DFT results

- CaAlSiH [P3m1]: PET-OMAD-S (machine-learned potential) mean atomic volume 16.7 Å³/atom